Relaxed structures from a DFT study of Mn on Al's site at the 1/2⟨110⟩ 60° dislocation in Al (Fm-3m)

They can include metastable forms and reference structures, such as a clean host or a free molecule. Learned potentials proposed many of the starting structures, and made any amorphous part.

The defect in the dipole's cell (Al629Mn, net moment 1.5 μB), relaxed in PBEsol with the first 429 atoms held:
630
Lattice="43.3893 0 -0.7098 1.2841 27.7781 0.7352 0 0 8.5178" pbc="T T T"
Al 25.912 0.876 -0.267
Al 20.826 1.059 -0.305
Al 22.583 3.271 -0.233
Al 24.313 5.518 -0.17
Al 21.109 7.94 -0.125
Al 22.811 10.21 -0.08
Al 24.48 12.485 -0.044
Al 26.127 14.764 -0.018
Al 29.335 19.42 0.063
Al 27.115 21.808 0.186
Al 3.698 10.674 0.251
Al 32.484 21.824 0.323
Al 28.861 24.051 0.342
Al 23.665 24.211 0.286
Al 25.457 26.413 0.371
Al 30.59 26.328 0.469
Al 34.118 24.101 0.629
Al 2.873 1.386 0.794
Al 4.491 3.717 0.83
Al 37.713 21.954 0.808
Al 39.265 24.295 0.781
Al 44.328 24.488 0.819
Al 41.233 19.77 0.943
Al 42.745 22.14 0.854
Al 8.019 1.49 0.991
Al 23.372 0.953 1.127
Al 18.273 1.177 1.109
Al 13.153 1.408 1.09
Al 9.747 3.768 1.118
Al 6.125 5.994 1.135
Al 36.403 19.545 1.119
Al 25.104 3.194 1.203
Al 20.053 3.373 1.179
Al 14.944 3.61 1.175
Al 21.814 5.596 1.242
Al 16.768 5.804 1.251
Al 11.492 6.012 1.274
Al 23.559 7.853 1.292
Al 18.676 8.045 1.302
Al 13.914 8.303 1.338
Al 9.278 8.399 1.398
Al 20.391 10.314 1.353
Al 15.6 10.571 1.396
Al 22.07 12.585 1.393
Al 17.28 12.84 1.433
Al 23.725 14.857 1.426
Al 31.666 19.453 1.421
Al 10.841 10.766 1.463
Al 12.485 13.056 1.479
Al 18.94 15.113 1.468
Al 14.131 15.335 1.505
Al 9.285 15.421 1.545
Al 25.39 17.122 1.455
Al 20.624 17.385 1.509
Al 15.8 17.611 1.541
Al 27.021 19.411 1.516
Al 2.543 26.828 1.519
Al 4.59 8.361 1.597
Al 6.091 10.733 1.584
Al 7.673 13.087 1.55
Al 4.438 15.35 1.617
Al 1.169 17.57 1.647
Al 6.042 17.709 1.586
Al 10.927 17.733 1.557
Al 22.338 19.655 1.564
Al 2.744 19.945 1.594
Al 17.502 19.881 1.586
Al 12.593 20.028 1.586
Al 7.667 20.05 1.58
Al 29.827 21.796 1.633
Al 24.432 21.901 1.617
Al 19.306 22.127 1.638
Al 4.342 22.299 1.57
Al 14.298 22.302 1.631
Al 9.317 22.37 1.6
Al 5.97 24.639 1.578
Al 7.621 26.969 1.622
Al 2.851 12.971 1.67
Al 26.252 24.1 1.717
Al 21.102 24.333 1.704
Al 16.026 24.549 1.694
Al 10.992 24.67 1.651
Al 12.698 26.944 1.728
Al 28.019 26.343 1.823
Al 22.895 26.523 1.777
Al 17.784 26.762 1.766
Al 31.489 24.067 1.857
Al 35.144 21.873 2.079
Al 36.709 24.197 2.152
Al 41.802 24.394 2.223
Al 5.437 1.463 2.298
Al 43.678 19.864 2.326
Al 40.24 22.048 2.268
Al 7.12 3.751 2.441
Al 42.132 17.473 2.403
Al 38.805 19.665 2.425
Al 20.826 1.059 2.534
Al 15.714 1.298 2.523
Al 10.59 1.477 2.476
Al 25.912 0.876 2.572
Al 22.583 3.271 2.606
Al 17.508 3.488 2.596
Al 12.357 3.721 2.583
Al 24.312 5.518 2.669
Al 19.304 5.694 2.663
Al 14.176 5.92 2.684
Al 8.78 6.023 2.666
Al 21.109 7.94 2.714
Al 16.274 8.166 2.736
Al 34.022 19.457 2.706
Al 11.592 8.408 2.785
Al 22.811 10.21 2.76
Al 17.988 10.436 2.791
Al 13.221 10.698 2.846
Al 24.48 12.485 2.796
Al 19.672 12.708 2.832
Al 26.127 14.764 2.822
Al 27.771 17.053 2.838
Al 6.946 8.365 2.88
Al 8.466 10.761 2.934
Al 14.886 12.964 2.875
Al 10.078 13.096 2.929
Al 21.332 14.981 2.868
Al 16.541 15.235 2.907
Al 11.711 15.399 2.942
Al 23.012 17.25 2.905
Al 18.22 17.507 2.947
Al 29.335 19.42 2.902
Al 5.264 13.044 3.023
Al 6.861 15.402 2.995
Al 3.602 17.651 3.031
Al 8.484 17.739 2.988
Al 13.367 17.689 2.969
Al 24.698 19.518 2.963
Al 19.935 19.776 2.998
Al 5.204 20.01 3.003
Al 15.051 19.967 3.008
Al 10.131 20.057 3.002
Al 27.115 21.808 3.026
Al 1.852 22.226 2.984
Al 6.83 22.35 3.002
Al 11.806 22.353 3.037
Al 3.457 24.572 2.968
Al 8.481 24.676 3.034
Al 5.082 26.911 2.983
Al 3.698 10.674 3.091
Al 2.017 15.271 3.087
Al 21.842 22.017 3.05
Al 16.796 22.224 3.058
Al 23.665 24.211 3.125
Al 18.557 24.448 3.121
Al 13.506 24.626 3.097
Al 10.161 26.978 3.105
Al 32.484 21.824 3.162
Al 28.861 24.051 3.181
Al 25.457 26.413 3.21
Al 20.337 26.644 3.191
Al 15.237 26.868 3.173
Al 30.59 26.328 3.308
Al 34.118 24.101 3.468
Al 2.873 1.386 3.633
Al 37.713 21.954 3.647
Al 39.265 24.295 3.62
Al 4.491 3.717 3.669
Al 42.745 22.14 3.694
Al 44.328 24.488 3.658
Al 8.019 1.49 3.83
Al 41.233 19.77 3.782
Al 18.273 1.177 3.948
Al 13.153 1.408 3.929
Al 23.372 0.953 3.966
Al 25.104 3.194 4.042
Al 20.053 3.373 4.018
Al 14.944 3.61 4.014
Al 9.747 3.768 3.958
Al 6.125 5.994 3.974
Al 36.403 19.545 3.958
Al 21.814 5.596 4.082
Al 16.768 5.804 4.09
Al 11.492 6.012 4.114
Al 23.559 7.853 4.131
Al 18.676 8.045 4.142
Al 13.914 8.303 4.177
Al 9.278 8.399 4.238
Al 20.391 10.314 4.192
Al 15.6 10.571 4.235
Al 22.07 12.585 4.233
Al 10.841 10.766 4.302
Al 17.28 12.84 4.272
Al 12.485 13.056 4.318
Al 23.725 14.857 4.265
Al 18.94 15.113 4.308
Al 14.131 15.335 4.344
Al 25.39 17.122 4.294
Al 20.624 17.385 4.349
Al 31.666 19.453 4.26
Al 4.59 8.361 4.436
Al 6.091 10.733 4.423
Al 7.673 13.087 4.389
Al 9.285 15.421 4.384
Al 15.8 17.611 4.38
Al 6.042 17.709 4.425
Al 10.927 17.733 4.397
Al 27.021 19.411 4.355
Al 22.338 19.655 4.403
Al 2.744 19.945 4.433
Al 17.502 19.881 4.426
Al 12.593 20.028 4.425
Al 7.667 20.05 4.419
Al 4.342 22.299 4.409
Al 9.317 22.37 4.44
Al 5.97 24.639 4.417
Al 2.543 26.828 4.358
Al 2.851 12.971 4.509
Al 4.438 15.35 4.456
Al 1.169 17.57 4.487
Al 29.827 21.796 4.472
Al 24.432 21.901 4.456
Al 19.306 22.127 4.477
Al 14.298 22.302 4.47
Al 21.102 24.333 4.543
Al 16.026 24.549 4.533
Al 10.992 24.67 4.49
Al 7.621 26.969 4.461
Al 26.252 24.1 4.556
Al 22.895 26.523 4.617
Al 17.784 26.762 4.605
Al 12.698 26.944 4.567
Al 31.489 24.067 4.696
Al 28.019 26.343 4.662
Al 35.144 21.873 4.918
Al 36.709 24.197 4.991
Al 5.437 1.463 5.137
Al 40.24 22.048 5.107
Al 41.802 24.394 5.062
Al 42.132 17.473 5.243
Al 43.678 19.864 5.165
Al 10.59 1.477 5.316
Al 7.12 3.751 5.281
Al 38.805 19.665 5.265
Al 25.912 0.876 5.411
Al 20.826 1.059 5.374
Al 15.714 1.298 5.362
Al 22.583 3.271 5.445
Al 17.508 3.488 5.436
Al 12.357 3.721 5.422
Al 24.312 5.518 5.508
Al 19.304 5.694 5.502
Al 14.176 5.92 5.523
Al 8.78 6.023 5.506
Al 34.022 19.457 5.545
Al 21.109 7.94 5.553
Al 16.274 8.166 5.576
Al 11.592 8.408 5.624
Al 22.811 10.21 5.599
Al 17.988 10.436 5.63
Al 24.48 12.485 5.635
Al 6.946 8.365 5.72
Al 13.221 10.698 5.685
Al 19.672 12.708 5.671
Al 14.886 12.964 5.714
Al 26.127 14.764 5.661
Al 21.332 14.981 5.707
Al 16.541 15.235 5.746
Al 27.771 17.053 5.677
Al 23.012 17.25 5.744
Al 29.335 19.42 5.742
Al 8.466 10.761 5.773
Al 10.078 13.096 5.768
Al 6.861 15.402 5.835
Al 11.711 15.399 5.781
Al 18.22 17.507 5.787
Al 8.484 17.739 5.827
Al 13.367 17.689 5.809
Al 24.698 19.518 5.802
Al 19.935 19.776 5.837
Al 5.204 20.01 5.842
Al 15.051 19.967 5.847
Al 10.131 20.057 5.841
Al 1.852 22.226 5.823
Al 6.83 22.35 5.841
Al 3.457 24.572 5.807
Al 5.082 26.911 5.823
Al 3.698 10.674 5.93
Al 5.264 13.044 5.863
Al 2.017 15.271 5.926
Al 3.602 17.651 5.871
Al 27.115 21.808 5.865
Al 21.842 22.017 5.889
Al 16.796 22.224 5.897
Al 11.806 22.353 5.877
Al 13.506 24.626 5.936
Al 8.481 24.676 5.873
Al 10.161 26.978 5.945
Al 32.484 21.824 6.002
Al 28.861 24.051 6.02
Al 23.665 24.211 5.965
Al 18.557 24.448 5.96
Al 25.457 26.413 6.049
Al 20.337 26.644 6.031
Al 15.237 26.868 6.012
Al 30.59 26.328 6.147
Al 34.118 24.101 6.307
Al 2.873 1.386 6.472
Al 4.491 3.717 6.508
Al 37.713 21.954 6.486
Al 42.745 22.14 6.533
Al 39.265 24.295 6.459
Al 44.328 24.488 6.497
Al 41.233 19.77 6.622
Al 8.019 1.49 6.669
Al 23.372 0.953 6.806
Al 18.273 1.177 6.787
Al 13.153 1.408 6.769
Al 9.747 3.768 6.797
Al 6.125 5.994 6.814
Al 36.403 19.545 6.797
Al 25.104 3.194 6.882
Al 20.053 3.373 6.858
Al 14.944 3.61 6.853
Al 21.814 5.596 6.921
Al 16.768 5.804 6.929
Al 11.493 6.012 6.953
Al 23.559 7.853 6.971
Al 18.676 8.045 6.981
Al 13.914 8.303 7.016
Al 20.391 10.314 7.032
Al 9.278 8.399 7.077
Al 15.6 10.571 7.074
Al 10.841 10.766 7.142
Al 22.07 12.585 7.072
Al 17.28 12.84 7.112
Al 23.725 14.857 7.105
Al 18.94 15.113 7.147
Al 25.39 17.122 7.134
Al 31.666 19.453 7.1
Al 7.673 13.087 7.228
Al 12.485 13.056 7.157
Al 14.131 15.335 7.183
Al 9.285 15.421 7.223
Al 20.624 17.385 7.188
Al 15.8 17.611 7.219
Al 10.927 17.733 7.236
Al 27.021 19.411 7.194
Al 22.338 19.655 7.243
Al 4.342 22.299 7.248
Al 2.543 26.828 7.197
Al 4.59 8.361 7.275
Al 6.091 10.733 7.262
Al 2.851 12.971 7.348
Al 4.438 15.35 7.295
Al 1.169 17.57 7.326
Al 6.042 17.709 7.265
Al 2.744 19.945 7.273
Al 17.502 19.881 7.265
Al 12.593 20.028 7.264
Al 7.667 20.05 7.258
Al 29.827 21.796 7.312
Al 24.432 21.901 7.295
Al 19.306 22.127 7.316
Al 14.298 22.302 7.31
Al 9.317 22.37 7.279
Al 5.97 24.639 7.256
Al 10.992 24.67 7.33
Al 7.621 26.969 7.301
Al 26.252 24.1 7.396
Al 21.102 24.333 7.382
Al 16.026 24.549 7.372
Al 17.784 26.762 7.445
Al 12.698 26.944 7.406
Al 31.489 24.067 7.536
Al 28.019 26.343 7.502
Al 22.895 26.523 7.456
Al 35.144 21.873 7.758
Al 36.709 24.197 7.831
Al 40.24 22.048 7.947
Al 41.802 24.394 7.901
Al 5.437 1.463 7.977
Al 43.678 19.864 8.005
Al 7.12 3.751 8.12
Al 42.132 17.473 8.082
Al 38.805 19.665 8.104
Al 15.714 1.298 8.202
Al 10.59 1.477 8.155
Al 17.508 3.488 8.275
Al 12.357 3.721 8.262
Al 19.304 5.694 8.341
Al 8.78 6.023 8.345
Al 14.176 5.92 8.362
Al 16.274 8.166 8.415
Al 34.022 19.457 8.385
Al 11.592 8.408 8.464
Al 17.988 10.436 8.47
Al 13.221 10.698 8.524
Al 19.672 12.708 8.511
Al 21.332 14.981 8.546
Al 27.771 17.053 8.516
Al 6.946 8.365 8.559
Al 8.466 10.761 8.613
Al 14.886 12.964 8.553
Al 10.078 13.096 8.607
Al 16.541 15.235 8.586
Al 11.711 15.399 8.621
Al 23.012 17.25 8.583
Al 18.22 17.507 8.626
Al 13.367 17.689 8.648
Al 24.698 19.518 8.641
Al 3.457 24.572 8.647
Al 5.264 13.044 8.702
Al 6.861 15.402 8.674
Al 3.602 17.651 8.71
Al 8.484 17.739 8.667
Al 19.935 19.776 8.677
Al 5.204 20.01 8.681
Al 15.051 19.967 8.687
Al 10.131 20.057 8.68
Al 21.842 22.017 8.728
Al 1.852 22.226 8.663
Al 16.796 22.224 8.737
Al 6.83 22.35 8.681
Al 11.806 22.353 8.716
Al 8.481 24.676 8.713
Al 5.082 26.911 8.662
Al 2.017 15.271 8.766
Al 18.557 24.448 8.8
Al 13.506 24.626 8.776
Al 10.161 26.978 8.784
Al 20.337 26.644 8.87
Al 15.237 26.868 8.852
Al 42.273 10.448 -0.295
Al 39.009 12.646 -0.259
Al 30.991 0.853 -0.165
Al 27.62 3.151 -0.191
Al 35.869 7.873 -0.226
Al 40.739 8.044 -0.198
Al 37.449 10.257 -0.169
Al 34.181 12.441 -0.163
Al 36.067 0.996 -0.064
Al 32.639 3.178 -0.123
Al 37.66 3.352 -0.074
Al 29.302 5.452 -0.145
Al 34.259 5.509 -0.103
Al 39.213 5.698 -0.116
Al 26.025 7.792 -0.126
Al 30.969 7.773 -0.127
Al 27.691 10.083 -0.095
Al 32.603 10.085 -0.14
Al 29.33 12.395 -0.084
Al 30.945 14.726 -0.087
Al 41.147 1.193 -0.001
Al 42.726 3.525 -0.032
Al 2.204 8.271 0.344
Al 0.889 5.865 0.652
Al 35.738 26.433 0.667
Al 40.84 26.637 0.753
Al 42.99 15.17 1.013
Al 39.717 17.363 1.043
Al 41.418 12.751 1.098
Al 38.167 14.943 1.146
Al 28.45 0.843 1.194
Al 43.177 8.15 1.165
Al 39.869 10.343 1.193
Al 36.592 12.547 1.218
Al 34.916 17.134 1.21
Al 33.53 0.91 1.314
Al 30.134 3.149 1.265
Al 35.15 3.242 1.326
Al 26.814 5.469 1.262
Al 31.779 5.47 1.293
Al 36.723 5.628 1.308
Al 41.74 5.771 1.321
Al 28.5 7.764 1.297
Al 33.454 7.796 1.293
Al 38.274 7.966 1.264
Al 25.246 10.131 1.331
Al 30.146 10.078 1.31
Al 35.038 10.127 1.267
Al 31.759 12.4 1.304
Al 33.355 14.754 1.277
Al 38.599 1.103 1.39
Al 40.182 3.439 1.367
Al 26.902 12.42 1.358
Al 28.536 14.722 1.372
Al 30.147 17.055 1.366
Al 1.292 10.566 1.763
Al 33.174 26.357 2.001
Al 1.899 3.62 2.146
Al 38.293 26.536 2.14
Al 0.313 1.29 2.159
Al 3.46 5.946 2.214
Al 43.389 26.734 2.198
Al 43.829 12.868 2.448
Al 40.578 15.059 2.498
Al 37.313 17.245 2.538
Al 27.619 3.151 2.648
Al 37.448 10.256 2.644
Al 42.278 10.448 2.552
Al 39.009 12.647 2.585
Al 35.76 14.838 2.637
Al 30.99 0.853 2.678
Al 32.637 3.177 2.72
Al 29.302 5.452 2.702
Al 34.257 5.507 2.71
Al 39.217 5.7 2.744
Al 26.025 7.792 2.713
Al 30.969 7.772 2.722
Al 40.744 8.044 2.65
Al 27.691 10.083 2.739
Al 32.602 10.087 2.724
Al 34.18 12.442 2.688
Al 30.945 14.727 2.748
Al 32.525 17.078 2.715
Al 36.068 1 2.783
Al 41.145 1.192 2.833
Al 37.659 3.356 2.774
Al 42.727 3.525 2.806
Al 35.867 7.867 2.79
Al 29.33 12.396 2.754
Al 2.203 8.272 3.183
Al 0.887 5.867 3.486
Al 35.739 26.434 3.506
Al 40.839 26.635 3.592
Al 41.419 12.747 3.939
Al 42.988 15.167 3.855
Al 39.716 17.359 3.885
Al 28.454 0.846 4.035
Al 43.183 8.154 4.006
Al 39.834 10.324 4.036
Al 38.164 14.942 3.986
Al 30.135 3.154 4.106
Al 26.809 5.466 4.103
Al 31.824 5.489 4.139
Al 28.493 7.761 4.138
Al 38.247 7.945 4.145
Al 30.128 10.083 4.148
Al 31.748 12.416 4.142
Al 36.59 12.501 4.064
Al 33.354 14.763 4.117
Al 34.915 17.139 4.052
Al 33.538 0.915 4.156
Al 38.597 1.098 4.23
Al 35.156 3.286 4.17
Al 40.197 3.423 4.202
Al 36.733 5.665 4.194
Al 41.757 5.769 4.159
Al 33.492 7.815 4.177
Al 25.246 10.131 4.17
Al 35.032 10.089 4.151
Al 26.902 12.418 4.197
Al 28.536 14.723 4.211
Al 30.148 17.056 4.205
Al 1.295 10.569 4.605
Al 33.178 26.361 4.84
Al 0.31 1.288 4.997
Al 1.896 3.623 4.984
Al 38.293 26.534 4.98
Al 43.387 26.735 5.036
Al 3.461 5.944 5.053
Al 43.83 12.865 5.289
Al 40.574 15.051 5.337
Al 42.261 10.443 5.387
Al 39.001 12.633 5.42
Al 37.311 17.245 5.379
Al 30.998 0.86 5.515
Al 27.619 3.154 5.488
Al 29.32 5.459 5.538
Mn 35.877 7.865 5.536
Al 40.732 8.038 5.485
Al 37.391 10.161 5.498
Al 34.178 12.427 5.521
Al 35.76 14.82 5.472
Al 36.067 1.015 5.618
Al 32.653 3.197 5.558
Al 37.663 3.366 5.608
Al 42.735 3.52 5.646
Al 34.336 5.601 5.562
Al 39.28 5.661 5.575
Al 26.021 7.793 5.553
Al 30.985 7.781 5.558
Al 27.691 10.084 5.582
Al 32.546 10.126 5.553
Al 29.323 12.4 5.594
Al 30.944 14.727 5.589
Al 32.522 17.084 5.555
Al 41.146 1.191 5.675
Al 2.206 8.271 6.022
Al 0.887 5.868 6.327
Al 35.742 26.435 6.344
Al 40.841 26.633 6.431
Al 42.988 15.167 6.692
Al 39.715 17.359 6.722
Al 43.181 8.154 6.842
Al 41.417 12.746 6.775
Al 38.163 14.941 6.822
Al 28.454 0.847 6.872
Al 30.136 3.155 6.941
Al 26.809 5.466 6.939
Al 36.73 5.663 6.941
Al 33.491 7.816 6.926
Al 38.242 7.947 6.898
Al 35.036 10.086 6.898
Al 39.831 10.326 6.866
Al 36.592 12.501 6.891
Al 34.916 17.139 6.887
Al 33.537 0.914 6.99
Al 35.157 3.285 7
Al 40.195 3.426 7.048
Al 31.825 5.49 6.968
Al 41.756 5.768 7.002
Al 28.494 7.761 6.974
Al 25.246 10.131 7.01
Al 30.128 10.082 6.992
Al 26.902 12.419 7.037
Al 31.748 12.416 6.985
Al 33.355 14.763 6.953
Al 30.147 17.056 7.046
Al 38.599 1.097 7.067
Al 28.537 14.722 7.051
Al 1.294 10.569 7.44
Al 33.176 26.36 7.678
Al 0.311 1.289 7.838
Al 1.896 3.623 7.824
Al 38.292 26.532 7.815
Al 3.463 5.944 7.893
Al 43.387 26.733 7.877
Al 43.829 12.867 8.128
Al 40.577 15.056 8.173
Al 37.313 17.246 8.218
Al 35.761 14.837 8.306
Al 32.525 17.079 8.394

The defect in the perfect supercell (Al242Mn, net moment 1.3 μB), relaxed in PBEsol with the first 39 atoms held:
243
Lattice="22.1298 0 1.4196 12.2943 20.8642 1.4196 0 0 8.5178" pbc="T T T"
Al 7.377 6.955 1.42
Al 9.016 9.273 1.42
Al 8.196 4.637 2.839
Al 9.836 6.955 2.839
Al 6.557 9.273 2.839
Al 11.475 9.273 2.839
Al 26.228 9.273 2.839
Al 18.032 11.591 2.839
Al 22.949 11.591 2.839
Al 19.671 13.91 2.839
Al 21.31 16.228 2.839
Al 7.377 6.955 4.259
Al 9.016 9.273 4.259
Al 20.491 11.591 4.259
Al 22.13 13.91 4.259
Al 8.196 4.637 5.679
Al 9.836 6.955 5.679
Al 6.557 9.273 5.679
Al 11.475 9.273 5.679
Al 26.228 9.273 5.679
Al 18.032 11.591 5.679
Al 22.949 11.591 5.679
Al 19.671 13.91 5.679
Al 21.31 16.228 5.679
Al 7.377 6.955 7.098
Al 9.016 9.273 7.098
Al 20.491 11.591 7.098
Al 22.13 13.91 7.098
Al 8.196 4.637 8.518
Al 9.836 6.955 8.518
Al 6.557 9.273 8.518
Al 11.475 9.273 8.518
Al 26.228 9.273 8.518
Al 18.032 11.591 8.518
Al 22.949 11.591 8.518
Al 19.671 13.91 8.518
Al 21.31 16.228 8.518
Al 20.491 11.591 9.937
Al 22.13 13.91 9.937
Al 2.429 0.005 1.415
Al 7.371 0.002 1.421
Al 18.884 2.236 1.378
Al 4.087 2.321 1.416
Al 9.015 2.317 1.42
Al 13.935 2.317 1.42
Al 5.733 4.636 1.421
Al 10.657 4.632 1.419
Al 15.574 4.634 1.422
Al 17.221 6.942 1.417
Al 12.299 6.953 1.42
Al 13.935 9.274 1.419
Al 10.648 11.597 1.419
Al 15.572 11.592 1.42
Al 12.285 13.924 1.418
Al 13.932 16.232 1.422
Al 19.673 0.001 2.75
Al 4.896 0.005 2.839
Al 9.841 0 2.839
Al 1.638 2.328 2.84
Al 6.549 2.32 2.84
Al 11.482 2.312 2.842
Al 16.434 2.291 2.829
Al 3.274 4.637 2.841
Al 13.121 4.632 2.84
Al 18.042 4.606 2.836
Al 22.954 4.639 2.837
Al 14.759 6.948 2.842
Al 19.676 6.943 2.836
Al 4.916 6.955 2.839
Al 24.588 6.954 2.837
Al 16.397 9.267 2.84
Al 21.314 9.269 2.84
Al 8.193 11.595 2.841
Al 13.11 11.597 2.84
Al 27.867 11.594 2.837
Al 9.832 13.922 2.835
Al 14.747 13.917 2.843
Al 24.595 13.912 2.838
Al 29.51 13.917 2.836
Al 16.386 16.235 2.839
Al 26.235 16.235 2.836
Al 11.463 16.258 2.836
Al 31.144 16.272 2.835
Al 22.953 18.545 2.838
Al 13.073 18.575 2.83
Al 18.024 18.552 2.841
Al 27.909 18.559 2.834
Al 32.753 18.629 2.798
Al 24.603 20.858 2.836
Al 29.594 20.86 2.794
Al 21.323 2.333 2.854
Al 2.428 0.006 4.265
Al 7.37 0.001 4.259
Al 22.075 0.022 4.259
Al 4.085 2.321 4.265
Al 9.014 2.319 4.26
Al 13.957 2.314 4.258
Al 18.889 2.275 4.259
Al 5.733 4.638 4.258
Al 10.659 4.633 4.261
Al 15.585 4.617 4.258
Al 20.495 4.637 4.259
Al 17.223 6.933 4.259
Al 12.295 6.951 4.259
Al 22.13 6.951 4.26
Al 13.935 9.271 4.259
Al 18.855 9.265 4.259
Al 23.774 9.273 4.258
Al 10.652 11.599 4.259
Al 15.572 11.593 4.259
Al 25.407 11.591 4.259
Al 12.284 13.931 4.259
Al 17.212 13.914 4.259
Al 27.047 13.911 4.255
Al 13.922 16.247 4.259
Al 18.848 16.231 4.257
Al 23.773 16.227 4.259
Al 28.683 16.226 4.254
Al 20.492 18.546 4.258
Al 25.421 18.544 4.253
Al 30.313 18.532 4.272
Al 15.549 18.55 4.259
Al 27.079 20.859 4.253
Al 4.903 0.006 5.682
Al 9.841 -0.001 5.678
Al 1.598 2.305 5.683
Al 6.553 2.32 5.68
Al 11.482 2.312 5.677
Al 16.433 2.289 5.687
Al 21.323 2.332 5.665
Al 3.271 4.629 5.682
Al 13.121 4.629 5.679
Al 18.044 4.606 5.682
Al 22.953 4.638 5.684
Al 14.76 6.947 5.675
Al 19.675 6.941 5.683
Al 4.912 6.953 5.679
Al 24.589 6.953 5.683
Al 16.397 9.267 5.678
Al 21.314 9.269 5.677
Al 8.192 11.595 5.678
Al 13.11 11.597 5.678
Al 27.862 11.591 5.68
Al 9.83 13.921 5.682
Al 14.748 13.916 5.676
Al 24.591 13.91 5.678
Al 29.506 13.913 5.677
Al 16.386 16.232 5.678
Al 26.233 16.228 5.677
Al 31.142 16.227 5.678
Al 11.464 16.258 5.681
Al 22.957 18.545 5.678
Al 27.868 18.537 5.678
Al 13.073 18.573 5.688
Al 18.024 18.552 5.676
Al 32.747 18.589 5.678
Al 29.561 20.842 5.677
Al 24.61 20.859 5.679
Al 19.67 -0.002 5.767
Al 7.375 0.001 7.098
Al 22.042 0.003 7.143
Al 18.883 2.235 7.138
Al 4.071 2.311 7.098
Al 9.018 2.317 7.098
Al 13.937 2.316 7.096
Al 5.734 4.632 7.099
Al 10.656 4.631 7.098
Al 15.575 4.632 7.095
Al 20.492 4.592 7.102
Al 17.222 6.94 7.1
Al 22.126 6.947 7.102
Al 12.298 6.953 7.098
Al 13.935 9.273 7.098
Al 18.858 9.267 7.099
Al 23.769 9.27 7.1
Al 10.649 11.595 7.1
Al 15.572 11.591 7.098
Al 25.407 11.594 7.098
Al 12.286 13.922 7.1
Al 17.209 13.911 7.098
Al 27.049 13.911 7.1
Al 13.933 16.23 7.096
Al 18.85 16.233 7.099
Al 23.773 16.229 7.097
Al 28.682 16.225 7.1
Al 15.572 18.547 7.097
Al 20.491 18.548 7.097
Al 25.42 18.544 7.101
Al 30.314 18.531 7.083
Al 27.077 20.86 7.102
Al 4.903 0.005 8.517
Al 9.837 -0.001 8.518
Al 14.796 0.003 8.516
Mn 19.671 -0.002 8.516
Al 21.253 2.235 8.518
Al 1.599 2.303 8.515
Al 6.554 2.32 8.517
Al 11.481 2.312 8.518
Al 16.37 2.328 8.517
Al 3.271 4.629 8.517
Al 13.111 4.636 8.516
Al 18.038 4.593 8.518
Al 22.941 4.621 8.519
Al 14.761 6.948 8.518
Al 19.676 6.927 8.517
Al 24.583 6.947 8.52
Al 4.912 6.952 8.518
Al 16.395 9.269 8.518
Al 21.31 9.268 8.519
Al 8.197 11.596 8.517
Al 13.112 11.595 8.518
Al 27.868 11.596 8.518
Al 9.831 13.937 8.518
Al 14.745 13.916 8.518
Al 24.595 13.914 8.517
Al 29.51 13.918 8.519
Al 16.395 16.228 8.519
Al 26.236 16.236 8.519
Al 11.468 16.27 8.518
Al 31.144 16.271 8.519
Al 13.136 18.536 8.518
Al 22.953 18.545 8.519
Al 18.026 18.552 8.517
Al 27.907 18.561 8.52
Al 14.711 20.861 8.519
Al 24.604 20.86 8.519
Al 32.753 18.628 8.558
Al 29.591 20.859 8.561
Al 22.045 0.004 9.893
Al 20.493 4.593 9.936
Al 22.127 6.946 9.936
Al 18.857 9.269 9.935
Al 23.768 9.269 9.937
Al 25.409 11.594 9.935
Al 17.209 13.912 9.938
Al 27.054 13.918 9.936
Al 18.85 16.234 9.938
Al 23.772 16.233 9.937
Al 28.695 16.244 9.936
Al 15.57 18.548 9.939
Al 20.488 18.548 9.937
Al 25.435 18.554 9.937
Al 30.383 18.629 9.936
